non-crystalline Al₂O₃ bearing 7.2 fluorine atoms per nm², etch step HBr(g) → Br (on 1 Al) + H (on 1 O) (HBr splitting its H-Br bond, starting over Al and O), 1.11 nm² cell by RPBE//r2SCAN+rVV10 (remark: not checked against measurements; a lower path may exist; a surface atom is also pulled from its site; one patch of a glass that a learned potential made; the surface is metastable, as it has a lower form) -> activation barrier (from the adsorbed state) 0.45 eV, transition-state energy (relative to the separated reactants) 0.22 eV
α-quartz SiO2(0001) with 9.7 geminal silanols per nm², etch step (*O)2SiF2 + H2(g) → (*O)SiHF2 + *OH (H2 breaking the Si-O back bond), 1.44 nm² cell by RPBE//r2SCAN+rVV10 (remark: r2SCAN+rVV10 missed its lab check on barriers; a higher saddle may lie on the way; a lower path may exist) -> activation barrier (from the adsorbed state) 2.55 eV, transition-state energy (relative to the separated reactants) 2.57 eV, reverse barrier 1.35 eV
In₀.₅Ga₀.₅P(001) 2×2 surface under H coverage, reaction Zn(CH3)2(g) + H* → ZnCH3* + CH4(g) (exchange with a surface group; the molecule's C atom bonds to the surface group's H atom, and the rest of the molecule stays on the surface) at a surface P atom, one H on each dimer, 1.28 nm² cell by HSE06-D3(BJ)//r2SCAN+rVV10 (remark: not checked against measurements; one random arrangement of the alloy) -> activation barrier (from the adsorbed state) 0.96 eV, transition-state energy (relative to the separated reactants) 0.25 eV, reverse barrier (from the adsorbed products) 1.69 eV, overall barrier (largest rise from any state to a later one, desorption included) 0.96 eV
AlF₃/α-AlF₃(011̄2) with one AlF₃ unit added, ligand transfer F* + BBr3 → Br* + BFBr2, which hands Br to the added Al atom (originally bonded to 5 F), 1.92 nm² cell by ωB97M-V//r2SCAN+rVV10 (remark: r2SCAN+rVV10 missed its lab check on barriers; the barrier may be largely the molecule's release from another site) -> activation barrier (from the adsorbed state) 0.82 eV, transition-state energy (relative to the separated reactants) 0.09 eV, reverse barrier (from the adsorbed products) 1.20 eV, overall barrier (largest rise from any state to a later one, desorption included) 0.82 eV
β-Si₃N₄(0001) slab capped with 6.0 NH₂/nm² and 6.0 NH/nm², etch step (*N)2SiF2 + MeOH(g) → (*N)SiF2(OCH3) + *NH (MeOH breaking the Si-N back bond; once the site has reacted with 1 HF; the site also has a dative bond to *NH2), 1.50 nm² cell by HSE06-D3(BJ)//r2SCAN+rVV10 with a ωB97M-V cluster correction (remark: r2SCAN+rVV10 missed its lab check on barriers) -> activation barrier (from the adsorbed state) 1.94 eV, transition-state energy (relative to the separated reactants) 1.39 eV
bare germanium (001) wafer surface, 2×1 reconstructed, reaction Ge2H6(g) → Ge2H5* + H* (dissociative adsorption) at neighbouring atoms of two dimers in one row (bare Ge and bare Ge), 2.56 nm² cell by RPBE//r2SCAN+rVV10 (remark: r2SCAN+rVV10 missed its lab check on barriers) -> activation barrier (from the adsorbed state) 0.47 eV, transition-state energy (relative to the separated reactants) 0.67 eV, reverse barrier 1.38 eV, overall barrier (largest rise from any state to a later one) 0.67 eV
Mo(110) whose terrace holds 5.4 Cl atoms per nm², etch step *MoCl4 + *Cl → MoCl5(g) (the Mo is an adatom, and takes Cl from the terrace), 1.12 nm² cell by RPBE//r2SCAN+rVV10 (remark: not checked against measurements) -> activation barrier 0.44 eV, reverse barrier (from the adsorbed products) 0.59 eV
hydroxylated monoclinic HfO2(-111), with 2.3 terminal OH and 2.3 bridging OH per nm², reaction O-H* + ZnEt2 → O-ZnEt* + C2H6 (first ligand exchange), 1.31 nm² cell by HSE06-D3(BJ)//r2SCAN+rVV10 (remark: r2SCAN+rVV10 missed its lab check on barriers; a higher saddle may lie on the way) -> activation barrier (from the adsorbed state) 1.05 eV, transition-state energy (relative to the separated reactants) -0.57 eV, reverse barrier (from the adsorbed products) 1.35 eV, overall barrier (largest rise from any state to a later one, desorption included) 1.05 eV
otherwise H-terminated Si(001)-(2×1), reaction Ge2H6(g) → GeH3* + GeH3* (dissociative adsorption; GeH3 goes to the Si atom and GeH3 to the C atom) at the two atoms of one dimer (bare Si and bare C), 2.36 nm² cell by r2SCAN+rVV10 (remark: this method missed its lab check on barriers) -> activation barrier (from the adsorbed state) 0.57 eV, transition-state energy (relative to the separated reactants) 0.18 eV, overall barrier (largest rise from any state to a later one) 0.57 eV
clean tungsten (110) surface, reaction SiMe2(NMe2)2 → C6H17N2Si* + H* (by C-H scission; SiMe2(NMe2)2 = bis(dimethylamino)dimethylsilane), 1.13 nm² cell by r2SCAN+rVV10 (remark: this method missed its lab check on barriers) -> activation barrier (from the adsorbed state) 0.21 eV, transition-state energy (relative to the separated reactants) -1.74 eV
clean GaN(10-10), reaction NH2N(CH3)2(g) → NH2* + N(CH3)2* (dissociative adsorption; NH2 goes to the N atom and N(CH3)2 to the Ga atom) at two top atoms that surface each other across a trough (bare Ga and bare N), 1.32 nm² cell by r2SCAN+rVV10 (remark: this method missed its lab check on barriers) -> activation barrier (from the adsorbed state) 2.56 eV, transition-state energy (relative to the separated reactants) 0.24 eV, reverse barrier 1.83 eV
(111)-oriented silicon in which every top surface atom carries one H atom, etch step (*Si)3Si(OH) + H2O(g) → (*Si)2Si(OH)2 + *SiH (H2O breaking the Si-Si back bond), 1.15 nm² cell by HSE06-D3(BJ)//r2SCAN+rVV10 with a CCSD(T) cluster correction (remark: r2SCAN+rVV10 missed its lab check on barriers) -> activation barrier (from the adsorbed state) 2.18 eV, transition-state energy (relative to the separated reactants) 1.79 eV, reverse barrier 1.91 eV
bare Cu(111), reaction HfI4 → HfI3* + I*, 0.88 nm² cell by optB88-vdW//r2SCAN+rVV10 (remark: r2SCAN+rVV10 missed its lab check on barriers) -> activation barrier (from the adsorbed state) 0.14 eV, transition-state energy (relative to the separated reactants) -1.96 eV
adsorbate-free Ru(0001), reaction AlCl3 → AlCl2* + Cl* (dissociative adsorption), 1.01 nm² cell by RPBE//r2SCAN+rVV10 (remark: r2SCAN+rVV10 missed its lab check on barriers; a barrierless path may exist) -> activation barrier (from the adsorbed state) 0.07 eV, transition-state energy (relative to the separated reactants) -1.03 eV, reverse barrier 0.21 eV
otherwise H-terminated Si(001)-(2×1), reaction I* + H* → HI(g) (recombinative desorption) at the two atoms of one dimer (Ge-I and Ge-H), 2.36 nm² cell by r2SCAN+rVV10 (remark: this method missed its lab check on barriers; a lower path may exist; a spin crossing wasn't calculated) -> activation barrier 2.49 eV, reverse barrier (from an intermediate) 0.28 eV, overall barrier (largest rise from any state to a later one, desorption included) 2.53 eV
a-InGaZnO₄ with 6.9 OH/nm², reaction O-H* + Ta(NtBu)(NEt2)3 → O-Ta(NtBu)(NEt2)2* + HNEt2 (first ligand exchange), 1.16 nm² cell by HSE06-D3(BJ)//r2SCAN+rVV10 (remark: r2SCAN+rVV10 missed its lab check on barriers; crowded by its periodic images; one patch of a glass that a learned potential made) -> activation barrier (from the adsorbed state) 0.31 eV, transition-state energy (relative to the separated reactants) -1.38 eV, reverse barrier (from the adsorbed products) 0.20 eV
a-TiO₂ (4.1 OH/nm²), reaction O-H* + butanal → O-(butanal·H)*, 1.46 nm² cell by optB88-vdW//r2SCAN+rVV10 (remark: r2SCAN+rVV10 missed its lab check on barriers; one patch of a glass that a learned potential made) -> activation barrier (from the adsorbed state) 0.72 eV, transition-state energy (relative to the separated reactants) -0.52 eV
MgAl₂O₄ with an amorphous structure, reaction Mg-O + H2O → Mg-OH + H-O of one molecule with one Mg-O bond, at one 2.14 Å bond picked for a low product, with the attacked Mg bonded to 5 O, and the leaving O to 2 Al and 2 Mg at angles of 106°, 116° and 130° to the bond by PBE0-D3(BJ) on r2SCAN+rVV10 geometries (remark: barely checked against measurements; a learned potential made the glass; other bonds change too; probably about 0.2 eV too low, to judge by coupled cluster on molecules; the search is unsure in glasses with a metal) -> activation barrier (from the molecule's lowest state beside the bond) 0.48 eV
clean Si(001)-(2×1) with one top-layer As neighbour that is not bonded to the reaction site, at the nearest like site, reaction BH3(g) → BH2* + H* (dissociative adsorption) at the two atoms of one dimer (bare Si and bare Si), 2.36 nm² cell by r2SCAN+rVV10 (remark: this method missed its lab check on barriers) -> activation barrier (from the adsorbed state) 0.07 eV, transition-state energy (relative to the separated reactants) -2.16 eV, reverse barrier 0.04 eV
H-covered InN(0001)-2×2 with N adatoms, reaction H(g) + H* → H2(g) (abstraction by a radical) at a surface N adatom, 1.30 nm² cell by HSE06-D3(BJ)//r2SCAN+rVV10 (remark: r2SCAN+rVV10 missed its lab check on barriers) -> activation barrier (from the adsorbed state) 0.36 eV, transition-state energy (relative to the separated reactants) 0.38 eV, reverse barrier (from the adsorbed products) 0.12 eV, overall barrier (largest rise from any state to a later one, desorption included) 0.38 eV
wurtzite CoO(0001) with 5.7 bridging OH per nm² (a model of native cobalt oxide), reaction C6H6N* + H2 → aniline + H* at a full inhibitor layer of aniline (bound by aniline + OH* → C6H6N* + H2O; 3.6 per nm²), 1.40 nm² cell by rev-vdW-DF2//r2SCAN+rVV10 (remark: r2SCAN+rVV10 missed its lab check on layers' densities and losses; includes a rearrangement of the surface; the reference surface relaxed to a lower form; the surface rearranged as it relaxed; this method nearly closes the oxide's gap) -> activation barrier (from the adsorbed state) 0.57 eV
hydrogenated amorphous SiC with 42 atomic percent hydrogen (simulated as Si₄₀C₄₄H₆₀), reaction Si-Si + NH3 → Si-NH2 + H-Si of one molecule with one Si-Si bond, at the bond with the lowest transition state found by PBE0-D3(BJ) on r2SCAN+rVV10 geometries (remark: barely checked against measurements; the glass is a bond-switching model; probably about 0.2 eV too low, to judge by coupled cluster on molecules) -> activation barrier (from the molecule's lowest state beside the bond) 1.55 eV
AlN(101̄0) surface without adsorbates, reaction Zn (adatom) + Al (top layer) → Zn (top layer) + Al (adatom) (an adatom's exchange into the top layer), 1.23 nm² cell by HSE06-D3(BJ)//r2SCAN+rVV10 (remark: not checked against measurements) -> activation barrier 2.31 eV, reverse barrier 0.73 eV
RuAl(110), terrace coverage 4.0 F/nm², etch step *AlF2 + *F → AlF3(g) (the Al is an adatom, and takes F from the terrace), 1.00 nm² cell by RPBE//r2SCAN+rVV10 (remark: not checked against measurements; its electronic state is in doubt; r2SCAN+rVV10's magnetism here may be an artefact) -> activation barrier 0.31 eV, reverse barrier (from the adsorbed products) 0.67 eV, overall barrier (largest rise from any state to a later one, desorption included) 0.72 eV